Co2FeLa4MnSi4 (I-42m, #121) by DFT-r2SCAN (remark: doubtful: it includes the strain energy of another functional's geometry) => energy of mixing from La2MnCoSi2 and La2FeCoSi2 in the P-4m2 structure -0.597 meV/atom